crystal & space group & case & experiment & theory & remark & result \\
\hline
V₂O₅ & - & freestanding sheet, uniaxial strain εxx = +3%, x ∥ shortest lattice vector & - & r²SCAN & - & electron affinity 6.72 eV \\
InGa₄P₂Sb₃ & R3m & - & - & PET-OMat-S (machine-learned potential) & - & shear modulus (Hill average) 29.86 GPa; Young's modulus (Hill average) 74.85 GPa; elastic constant C11 95.18 GPa; elastic constant C12 31.84 GPa; elastic constant C13 23.61 GPa; elastic constant C33 106.6 GPa \\
ε-TaN & P-62m & (0001) plane strained biaxially by +2% & - & GGA-PBEsol & - & strain normal to the (0001) plane -0.870 % \\
MnLi & Pm-3m & - & - & r²SCAN & not the ground state & magnetic moment 2.07 μB/atom \\
Pt4GeSi3 & Pm & - & - & SevenNet-l3i5 (machine-learned potential) & - & lowest optical phonon at the zone centre (negative if imaginary) -33.93 cm⁻¹ \\
W₃N₈ & Cmmm & (100) plane strained biaxially by +0.5% & - & GGA-PBE & - & longest distance from W to its first shell of neighbours 2.256 Å; strain normal to the (100) plane -0.301 % \\
W₃Ru & P2/m & sheared by +1.2% between the [010] and [100] axes & - & GGA-PBEsol & - & density of states within about 0.2 eV of the Fermi level 0.867 states/eV per atom; mean Fermi velocity 4.448 10⁵ m/s; energy relative to the unstrained cell 0.819 meV/atom; shear stress 1.476 GPa \\
In₂GaP₃ & P3m1 & (0001) plane strained biaxially by +2% & - & PBEsol+D3 & - & calculated band gap 0.32 eV \\
B₃P₂As & I-4m2 & ε_[100] = +1%, uniaxial & - & r²SCAN & - & calculated smallest direct gap 1.198 eV \\
TiPt3Se8 & C2/m & +2.4% biaxial strain in the (100) plane, other dimensions held & - & r2SCAN+D3(BJ) & - & density of states within about 0.4 eV of the Fermi level 0.263 states/eV per atom; energy relative to the unstrained cell 13.73 meV/atom; mean in-plane stress, positive in tension 4.138 GPa \\
Nb₄Sb₂O & P-6m2 & - & - & GGA-PBE & doubtful & density of states within about 0.2 eV of the Fermi level 0.300 states/eV per atom \\
ZnSiN₂ & P3m1 & under 3 GPa pressure & - & WC & - & volume 10.3 Å³/atom \\
Pb₂ZrTiO₆ & R3m & - & - & GGA-PBEsol & - & energy relative to the Pmm2 structure -2.67 meV/atom \\
Ag₂I₃ & R-3c & under 3 GPa pressure & - & r²SCAN & - & volume 29.9 Å³/atom \\
MnFe₅ & P-3m1 & (0001) plane strained biaxially by +1.5% & - & GGA-PBEsol & - & density of states within about 0.2 eV of the Fermi level 1.079 states/eV per atom; spin polarisation near the Fermi level 46.41 %; largest spin moment on one atom 2.128 μB; mean in-plane stress, positive in tension 7.002 GPa \\
TaSi₅C₃Ge₃ & P3m1 & - & - & MACE-MPA-0 (machine-learned potential) & doubtful: it includes the strain energy of another functional's geometry & formation energy 0.16 eV/atom \\
BiPO4 & Cmmm & - & BiPO4 (P21/m): density 6.323 g/cm³ & GGA-PBEsol & - & density 7.275 g/cm³; mean distance to the nearest neighbour 1.814 Å; lattice constant a 6.879 Å; lattice constant b 7.003 Å; lattice constant c 2.881 Å; mean distance from the P site to its 6 nearest neighbours 1.770 Å \\
CoNi₂Si₆ & Immm & (001) plane strained biaxially by -2.4% & - & MACE-MPA-0 (machine-learned potential) & - & volume 12.9 Å³/atom \\
TaP & P-62m & - & TaP (tetragonal, I41md): density 11.15 g/cm³ (theoretical density) & DFT-LDA & - & density 10.23 g/cm³; mean distance to the nearest neighbour 2.402 Å; lattice constant a 6.107 Å; lattice constant c 3.194 Å; mean distance from the P site to its 5 nearest neighbours 2.454 Å \\
HfMoO₅ & Pm & - & - & GGA-PBE & - & shortest distance from O to its first shell of neighbours 1.775 Å; longest distance from O to its first shell of neighbours 2.184 Å \\
ordered HgTe₀.₅S₀.₅ & R-3m & keeping the Pb₂TeS lattice & - & r²SCAN & - & density of states within about 0.2 eV of the Fermi level 0.621 states/eV per atom; mean Fermi velocity 4.163 10⁵ m/s \\
ScAlN2 & P3m1 & - & - & PBE0 & - & calculated smallest direct gap 5.353 eV \\
ErNi₂Si₂ & I4/mmm & +3% biaxial (100) strain at constant perpendicular cell length & - & GGA-PBEsol & doubtful: the run may have ended in a false, metastable or unconverged electronic or spin state & density of states within about 0.2 eV of the Fermi level 3.705 states/eV per atom; spin polarisation near the Fermi level -81.69 %; largest spin moment on one atom 2.495 μB; energy relative to the unstrained cell 90.67 meV/atom \\
VWO₅ & Pmn2₁ & (001) plane strained biaxially by -1.2% & - & LAK & - & magnetic moment 0.14 μB/atom \\